{"formula": "Rh5Al", "case": "film with its surfaces parallel to the (101) planes, film thickness ~11 Å, {331}-oriented with respect to the parent cubic axes, Ir in place of the outermost Rh", "xc": "HSEsol", "calculated band-gap energy [eV]": 0.00}
{"formula": "Ba3MoO6", "sg": "R-3, no. 148", "xc": "evGW0@r2SCAN", "calculated band-gap energy [eV]": 4.17}
{"formula": "(100)-oriented V5Al2 surface", "sg": "C2/m, no. 12", "case": "13.7-Å-thick slab", "xc": "hybrid DFT (HSE06)", "calculated band-gap energy [eV]": 0.00}
{"formula": "CsMnBiCl6", "sg": "P312, no. 149", "xc": "DFT (r2SCAN)", "calculated band-gap energy [eV]": 3.57}
{"formula": "Fe5Co", "sg": "P-3m1", "case": "(11-20) surface, 7.9 Å film", "xc": "HSE12s", "calculated band-gap energy [eV]": 0.00}
{"formula": "CaLaZnIn", "sg": "F-43m, no. 216", "xc": "r2SCAN+SOC", "calculated band-gap energy [eV]": 0.00}
{"formula": "LuSn2", "case": "film with its surfaces parallel to the (001) planes, around 8 Å in thickness", "xc": "HSE12s", "calculated band-gap energy [eV]": 0.00}
{"formula": "(110)-oriented TiTaNbIr surface", "sg": "F-43m, no. 216", "case": "13.4-Å-thick slab", "xc": "hybrid DFT (HSE06)", "calculated band-gap energy [eV]": 0.00}
{"formula": "(110)-oriented Ti5Fe4Rh surface", "sg": "P4/mmm, no. 123", "case": "8.3-Å-thick slab", "xc": "DFT (PBEsol)", "calculated band-gap energy [eV]": 0.00}
{"formula": "SrAuSbTe3", "sg": "P21/m, no. 11", "xc": "hybrid DFT (HSE06)", "calculated band-gap energy [eV]": 0.74}
{"formula": "Sr4SiGeO8", "sg": "Cmmm, no. 65", "xc": "DD-r2SCANH", "calculated band-gap energy [eV]": 6.46}
{"formula": "(11-20)-oriented ScNbC2 surface", "sg": "P63/mmc, no. 194", "case": "4.8-Å-thick slab", "xc": "HSE03", "calculated band-gap energy [eV]": 0.00}